{"compound": "slab model of the orthorhombic Pca21 Hf0.5Zr0.5O2 (001) surface (free-standing, 4 cation layers)", "system": "(1×2) slab polarized along c, alternating planes of hafnium and zirconium, 1 O²⁻ per 53 Å² cell taken from the negative face and placed on the positive face", "method": "HSE06 on r2SCAN+rVV10 geometries", "remark": "not checked against measurements; it may have no barrier to the lower form; rough, as the bare film leaves this phase; only metastable", "energy of the modified slab minus that of the bare slab, per pair of charges added to the faces [eV]": 2.855}
{"compound": "the reaction SiH* → H* + Si* on Si-terminated Mo3Si(110) precovered with 14.8 Si per nm²", "system": "1.35 nm² cell", "method": "harmonic transition-state theory on rev-vdW-DF2", "remark": "this method missed its lab check on clean surfaces' barriers; an adsorbed state may be short-lived; the layer has a lower arrangement that the search missed", "log10 of the rate constant of the forward reaction in s⁻¹ at 200 °C": 6.5, "log10 of the rate constant of the forward reaction in s⁻¹ at 300 °C": 7.6, "log10 of the rate constant of the forward reaction in s⁻¹ at 400 °C": 8.5}
{"compound": "InP(110) slab, initially bare, with Br surface coverage of 1.4 atoms per square nanometre", "system": "periodic surface cell, 1.47 nm² in area", "method": "r2SCAN+rVV10", "mean Bader charge before modification of surface In bonded to 1 Br of the added atoms [e]": 0.87, "q_In from Bader analysis, averaged over surface In with 1 bonded added Br, after modification [e]": 1.07, "avg. In-P back bond length, surface before modification, intact bonds, surface In with 1 added Br [angstrom]": 2.512, "dbb(In–P), mean over intact back bonds, after modification, surface In bonded to 1 added Br [angstrom]": 2.578}
{"compound": "an O vacancy near the interface of amorphous HfO2 on amorphous Al2O3", "system": "5.5 Å into the amorphous HfO2 from interface 1", "method": "r²SCAN", "remark": "one site in one model; a metastable level in HSE06; the glass itself may hold the carrier; a lower structure may be missing; the same calculation in HSE06 missed its lab check", "(+2/+1) charge transition level above the VBM of amorphous HfO2 [eV]": 3.79}